Simulation summary

According to r2SCAN meta-GGA, La2Rh4AuGe3 [P-4m2] has a nearest neighbours (Rh–Ge) of 2.42 Å, a nearest neighbours (Rh–Au) of 2.65 Å and a nearest neighbours (La–Rh) of 3.16 Å.
At the r2SCAN+U+rVV10 level, Ag5CrBr8 [Cmmm] shows a nearest neighbours (Cr–Br) of 2.54 Å and a nearest neighbours (Ag–Br) of 2.79 Å.
According to r2SCAN+rVV10, La2YSb3 [P-3m1] has a nearest neighbours (Y–Sb) of 3.14 Å and a nearest neighbours (La–Sb) of 3.24 Å.
According to r2SCAN meta-GGA, Ni12Sn3Bi [P4/mmm] has a nearest neighbours (Ni–Ni) of 2.59 Å, a nearest neighbours (Ni–Sn) of 2.60 Å and a nearest neighbours (Ni–Bi) of 2.63 Å.
At the r2SCAN meta-GGA level, Fe4Ni7Cu [P-1] shows a nearest neighbours (Fe–Ni) of 2.42 Å and a nearest neighbours (Ni–Cu) of 2.49 Å.
At the r2SCAN+rVV10 level, SrMnP [P4/nmm] shows a nearest neighbours (Mn–P) of 2.43 Å and a nearest neighbours (Sr–P) of 3.17 Å.
According to r2SCAN meta-GGA, CaMgPd5P2 [P4/mmm] has a nearest neighbours (P–P) of 2.18 Å, a nearest neighbours (Pd–P) of 2.39 Å, a nearest neighbours (Mg–Pd) of 2.81 Å, a nearest neighbours (Pd–Pd) of 2.81 Å and a nearest neighbours (Ca–P) of 3.08 Å.
According to r2SCAN meta-GGA, La3PtN [Pnma] has a nearest neighbours (La–N) of 2.58 Å and a nearest neighbours (La–Pt) of 2.95 Å.